Calculated properties

formula	space group	system	experiment	functional	remark	result
CuCrS2	R3m	neutral H interstitial, 28-atom cell	-	GGA-PBEsol	-	total spin magnetic moment of the cell 20 Bohr magnetons; maximum local spin moment 2.796 Bohr magnetons
2H-SiC	-	-	SiC (cubic, beta, F-43m): formation enthalpy -65.3 kJ/mol (298.15 K)	GGA-PBEsol	-	formation energy per atom -0.27 eV per atom
Zn2MgO3	P3m1, No. 156	neutral Li_i defect, 48-atom cell, chemical potentials of the pure elements	-	PBE+D3	doubtful: it includes the strain energy of another functional's geometry	defect formation energy -0.27 eV
MoTa2(001) surface	Fmmm, No. 69	13.6-Å-thick slab	-	EAM (force field)	-	surface energy σ 2.13 J/m2
NbTaY2O8	C2, No. 5	Hf_Y defect (site 2 of 2), 1-in-4 replacement	-	r²SCAN0	-	computed largest energy gap near the Fermi level 4.323 eV; computed energy of the lowest unoccupied state relative to the highest occupied state 0.000 eV; total spin magnetic moment of the cell 1 Bohr magnetons; maximum local spin moment 0.382 Bohr magnetons
HfCoIrSi2	Cmme	(110) surface, 9.5 Å film	-	r²SCAN	doubtful: it includes the strain energy of another functional's geometry	surface energy σ 2.13 J/m2
α-quartz GeO2(0001) surface	-	5.8-Å-thick slab	-	DFT-LDA	-	electron affinity χ 6.54 eV
GaZr2(101) surface	I4/mcm, No. 140	8.4-Å-thick slab	-	GGA-PBEsol	-	work function φ 3.66 eV
Al6As3Sb2P	Cm, No. 8	-	-	B3LYP	doubtful: it includes the strain energy of another functional's geometry	ΔH_mix relative to Al2AsSb (R3m) and Al2AsP (R3m) 2.983 meV atom⁻¹
Hf4Se4Te3S	P3m1	-	-	PBE+D3(BJ)	-	DOS near EF (about ±0.4 eV) 0.188 states/eV per atom
Li2SbNbO6	Amm2, No. 38	-	-	GGA-PBEsol	-	cell volume per atom 14.2 Å³/atom
CuSb2GaSe5	P3m1, No. 156	2D slab, thickness 1 layer	-	DFT-LDA	-	DOS near EF (about ±0.2 eV) 0.196 states/eV per atom
As4SeS	P3m1, No. 156	Br_Se defect (site 2 of 2), 1-in-6 replacement	-	MACE-MPA-0 (machine-learned potential)	doubtful: it includes the strain energy of another functional's geometry	substitution energy -0.68 eV
Hg2SSe(010) surface	Cm, No. 8	4.3-Å-thick slab	-	GGA-PBEsol	-	electron affinity χ 4.08 eV
ZrPCl	P3m1, No. 156	2D slab, 3-layer-thick film	-	PBE+D3(BJ)	doubtful	electron affinity χ 3.76 eV
WGeSi	Cm, No. 8	-	-	PET-MAD-S 1.6 (machine-learned potential)	-	formation energy per atom -0.07 eV per atom
Cd3S2Se(11-20) surface	P-3m1, No. 164	7.7-Å-thick slab	-	GGA-PBEsol	-	surface energy σ 0.60 J/m2
fluorite-type Al2Pt(111) surface	Fm-3m, No. 225	13.6-Å-thick slab	bulk Al2Pt (Fm-3m): band gap 0 eV (a metal, no gap)	GGA-PBEsol	-	computed bandgap 0.00 eV
Bi3PdPt3Sb5	P1, No. 1	-	-	GGA-PBE	-	mean Sb–neighbor distance (4 nearest neighbors) 2.773 Å
Ti3LaSi4	Pm, No. 6	-	-	GGA-PBEsol	-	DOS near EF (about ±0.4 eV) 0.632 states/eV per atom
TiSi(100) surface	Cmmm, No. 65	10.8-Å-thick slab	-	GGA-PBE	doubtful: it includes the strain energy of another functional's geometry	surface energy σ 1.46 J/m2
VCu3SeS3	R3m, No. 160	-	-	GGA-PBE	-	low-frequency dielectric constant 7.7
Mg4RbKAs2S2	C222, No. 21	-	-	HSE	-	computed bandgap 1.71 eV
PdNiSi2	Pmn21	-	-	GGA-PBEsol	-	bulk modulus B0 176 GPa
Si2CGe	P3m1	B substituting for C (site 2 of 2), 25% B	-	GGA-PBEsol	-	DOS near EF (about ±0.4 eV) 0.162 states/eV per atom
SO6I2	C2/c, No. 15	2D slab, 2-layer-thick film	-	DFT-LDA	-	electron affinity χ 5.42 eV
rucklidgeite (Bi2PbTe4)	R-3m, No. 166	-	formation enthalpy -168.5 kJ/mol, or -0.2495 eV/atom (298 K)	rev-vdW-DF2	-	formation energy per atom -0.27 eV per atom
Ga3Fe(001) surface	P42/mnm, No. 136	13.2-Å-thick slab	-	GGA-PBE	doubtful	work function φ 4.43 eV
Al2PSb(11-20) surface	R3m, No. 160	4.1-Å-thick slab	-	PBE0@PBE	-	computed minimum direct band gap 3.286 eV
NiCoSi4(100) surface	Pmmn, No. 59	3.8-Å-thick slab	-	GGA-PBE	-	⟨dNN⟩ 2.301 Å; slab thickness d between the centres of the outermost atoms 2.102 Å; minimum nearest-neighbour distance 2.290 Å
Sn2CSi	P-4m2	Ga substituting for Sn, 1 in 16	-	GGA-PBEsol	-	DOS near EF (about ±0.4 eV) 0.203 states/eV per atom
CsMgCl3	P63/mmc	(10-10) surface, 12.5 Å film	-	PET-OMat-S (machine-learned potential)	-	surface energy σ 0.08 J/m2